Formula; Space group; Case; Method; Result
(10-10) AuSnY surface; P63mc; AuSn-terminated, with 2 Y beneath; r2SCAN; "outward displacement of the outermost Au atoms relative to the slab centre -0.19 Å; outward displacement of the outermost Sn atoms relative to the slab centre 0.13 Å"
(110) ordered Mg0.5Zn0.5Se surface; Pmc21; MgZnSe2-terminated, with MgZnSe2 beneath; r2SCAN+rVV10; "outward displacement of the outermost Se atoms relative to the slab centre 0.17 Å; outward displacement of the outermost Zn atoms relative to the slab centre -0.62 Å; outward displacement of the outermost Mg atoms relative to the slab centre -0.45 Å"
(100) BaNiO8S2 surface; C2/m; O-terminated, with O beneath; r2SCAN+U; outward displacement of the outermost O atoms relative to the slab centre 0.04 Å
Co2TiGe; Fm-3m; (110) surface, ending in Co2TiGe over Co2TiGe; r2SCAN; "outward displacement of the outermost Co atoms relative to the slab centre -0.12 Å; outward displacement of the outermost Ti atoms relative to the slab centre 0.02 Å; outward displacement of the outermost Ge atoms relative to the slab centre 0.06 Å"
(100) GeHg2O4 surface; Fddd; terminated by 2 O, with Hg2Ge beneath; r2SCAN; outward displacement of the outermost O atoms relative to the slab centre 0.59 Å
(11-20) CdSe surface; P63mc; CdSe-terminated, with CdSe beneath; r2SCAN+rVV10; "outward displacement of the outermost Cd atoms relative to the slab centre -0.53 Å; outward displacement of the outermost Se atoms relative to the slab centre 0.20 Å"
(110) MgSi2Yb2 surface; P4/mbm; terminated by half a plane of Mg, with Yb beneath; r2SCAN; outward displacement of the outermost Mg atoms relative to the slab centre -0.07 Å
(110) ordered BaTe0.25Se0.5S0.25 surface; Imma; Ba4TeSe2S-terminated, with Ba4TeSe2S beneath; r2SCAN+rVV10; "outward displacement of the outermost Te atoms relative to the slab centre 0.23 Å; outward displacement of the outermost S atoms relative to the slab centre -0.21 Å"